CsSnICl₂ [P2₁/m, No. 11] by r²SCAN + spin-orbit coupling => valence-band spin-splitting energy 0.00 meV, valence-band spin-splitting constant 0.00 eV Å, conduction-band spin splitting 0.00 meV, CB spin-splitting coefficient α 0.00 eV Å
MgCO₃·3H₂O nesquehonite by r²SCAN + spin-orbit coupling => valence-band spin-splitting energy 0.00 meV, valence-band spin-splitting constant 0.00 eV Å, conduction-band spin splitting 0.00 meV, CB spin-splitting coefficient α 0.00 eV Å